Formula; Symmetry; Functional; R(450 nm) [%]; R(550 nm) [%]; R(633 nm) [%]; R(650 nm) [%]
Pt₈Ga₂Si; C2/m; r2SCAN; 54; 58; 58; 58
WMo₄; C2/m; r2SCAN; 60; 58; 59; 58
NbGaSb; P4/nmm; r2SCAN; 48; 41; 39; 40
SrY₃S₄; Cmmm; r2SCAN; 7; 60; 79; 81
ScSn₂; I4₁/amd; r2SCAN; 55; 58; 61; 60
La₂PdPtZn; P2₁/m; r2SCAN; 43; 44; 50; 53
Pd₆ZnSb; P4/mmm; r2SCAN; 63; 64; 67; 67
Ti₂GaB₂; Cmmm; r2SCAN; 46; 46; 49; 49
AgGa5Al6; C2/m; r2SCAN; 90; 90; 90; 90
Sc4OsCd3; P4/mmm; r2SCAN; 45; 47; 47; 47
Ca6AuZn5; Cmmm; r2SCAN; 50; 49; 59; 65
SrAg₂Zn₉; R3̄m; r2SCAN; 68; 65; 65; 64
NbMoGaC; P6₃mc; r2SCAN; 51; 45; 46; 48
MgPdAl2; Cmcm; r2SCAN; 52; 56; 63; 66
NiIrSe₄; P2/m; r2SCAN+rVV10; 41; 55; 58; 58
Zr₄NiPt; I422; r2SCAN; 55; 59; 62; 63
BaPt₄Zn₆; P6̄m2; r2SCAN; 60; 65; 69; 69
NiCu; I41/amd; r2SCAN; 60; 63; 68; 68
AgAuZn3; Cmcm; r2SCAN; 73; 72; 73; 74
Sr₂Au₄Ge₃Sb; P4̄m2; r2SCAN; 47; 44; 49; 52
ZrTaRu2; P4/mmm; r2SCAN; 53; 51; 48; 47
Ca₂PdAl₁₂; P4/nbm; r2SCAN; 66; 62; 59; 58
Ba₃Cd₂Sb₄; C2/m; r2SCAN+rVV10; 43; 44; 41; 40
CaIrZn₂; Cmcm; r2SCAN; 60; 63; 61; 60